Simulation summary

crystal; symmetry; system; functional; remark; result
Mg4HgAl2Te8; I-4m2; -; an estimate of the branch point (r2SCAN+rVV10); -; height of the branch point above the valence-band top 1.09 eV
Ta (110)/CdF2 (111); -; -; r2SCAN+rVV10; -; "shortest distance across 2.15 Å; interface dipole 0.628 eV"
Ho2O3 (110)/cubic BN (110); -; -; r2SCAN+rVV10; -; "work of separation 1.87 J/m²; shortest distance across 1.48 Å; interface dipole -3.03 eV"
junction between In0.3125Ga0.6875As0.375Sb0.625 and AlSb on a (001) InAs substrate; -; -; HSE06 with spin–orbit coupling; -; "electron barrier from the first layer into the second 0.822 eV; hole barrier from the first layer into the second 0.289 eV; theoretical first layer's gap 0.308 eV; theoretical second layer's gap 1.42 eV"
V (110)/ZrN (110) stack; -; -; r2SCAN+rVV10; -; "work of separation 4.33 J/m²; work of adhesion (at most twice the metal's surface energy) 4.33 J/m²; contact angle 61.3 degrees; spacing 1.88 Å"
Cmcm TiSi2(010) on P63mc AlN(10-10); -; -; r2SCAN+rVV10 with HSE06 band edges; this method failed a lab check: a barrier's change between two metals on one substrate; "electron barrier 1.98 eV; hole barrier 3.66 eV"
junction between β-Al0.25In0.25Ga1.5O3 and β-Al1.5Ga0.5O3 on a (010) β-Al0.25Ga1.75O3 substrate; -; -; a dielectric-dependent hybrid with spin–orbit coupling; this method failed a lab check: barrier for holes; hole barrier from the first layer into the second 0.144 eV
LuYO3; P6_3/mmc; -; an optimally tuned hybrid (PBE-based); -; "tuned share of exact exchange at short range 28.0 %; spread of the Wannier function that it's tuned on 1.21 Å²"
SnO2 (101) on Te2SO7 (110); -; -; r2SCAN+rVV10 with HSE06 band edges; -; "valence offset (film less substrate) -1.02 eV; conduction offset (film less substrate) -2.99 eV"
LuScO3; P63cm; -; DFT (r2SCAN); -; bulk modulus 168 GPa
F-43m GaSb(110) on Pnma BaCu2Se2(001); -; -; r2SCAN+rVV10 with HSE06 band edges; -; "valence offset (film less substrate) 0.576 eV; conduction offset (film less substrate) -0.500 eV"
CaO (100) on CdTe (100); -; -; r2SCAN+rVV10 with HSE06 band edges; -; "valence offset (film less substrate) -1.37 eV; conduction offset (film less substrate) 2.65 eV"
ZrTe (10-10)/CaO (100) Schottky contact; -; -; r2SCAN+rVV10 with HSE06 band edges; this method failed a lab check: a barrier's change between two metals on one substrate; "electron barrier 4.27 eV; hole barrier 1.04 eV"
NaCl (110) on ScAlN2 (010) [wurtzite (10-10)], fit 2; -; -; r2SCAN+rVV10 with HSE06 band edges; -; "valence offset (film less substrate) -3.56 eV; conduction offset (film less substrate) -1.09 eV"
junction between Zn0.3125Cd0.6875Te and MgSe0.1875Te0.8125 on a (001) Zn0.375Cd0.625Te substrate; -; -; HSE06 with spin–orbit coupling; -; "electron barrier from the first layer into the second 0.666 eV; hole barrier from the first layer into the second 0.804 eV; theoretical first layer's gap 1.40 eV; theoretical second layer's gap 2.87 eV"
Pt (100)/PtSn (10-10); -; -; r2SCAN+rVV10; -; "work of separation 3.17 J/m²; shortest distance across 2.58 Å; contact potential 1.31 eV"
CrB-type tantalum monoboride; -; partner: Cu(001); DFT (r2SCAN); -; "work of adhesion to Cu(001) by r2SCAN 3.50 J/m²; wetting ratio with Cu(001) by r2SCAN 1.00; energy of the interface with Cu(001) by r2SCAN 2.35 J/m²"
MoSe2 on PtTeS; -; -; r2SCAN+rVV10; -; "binding energy 16.8 meV/Å²; spacing 3.37 Å; interface dipole -0.256 eV"
YGa2 (10-11)/KTaO3 (110), fit 2; -; -; r2SCAN+rVV10; -; "shortest distance across 1.95 Å; interface dipole 0.184 eV"
rhombohedral LaAlO3 (01-12)/Bi2MoO6 (100); -; -; r2SCAN+rVV10; -; shortest distance across 1.92 Å
Fm-3m Pt(100) on Fm-3m MgO(100), fit 2; -; -; r2SCAN+rVV10; this method failed a lab check: work of separation; work of separation 1.12 J/m²
CoRu7; P-6m2; -; DFT (r2SCAN); -; "density 12.07 g/cm³; energy above competing phases 77 meV/atom; cohesive energy 6.02 eV/atom; states at Fermi level 0.98 per eV per atom"
cubic NbN (100)/LiCl (100) Schottky contact; -; -; r2SCAN+rVV10 with HSE06 band edges; this method failed a lab check: a barrier's change between two metals on one substrate; "electron barrier 3.02 eV; hole barrier 4.87 eV"
BiNbO4 (010) on AlGaN2 (100) [wurtzite (11-20)]; -; -; r2SCAN+rVV10 with HSE06 band edges; -; "valence offset (film less substrate) -1.64 eV; conduction offset (film less substrate) -1.89 eV"